Simulation summary

With r2SCAN, we obtain for a neutral Pd interstitial in SrPd2SiAs (I4mm) (25-atom cell) a maximum host-atom displacement of 0.429 angstrom.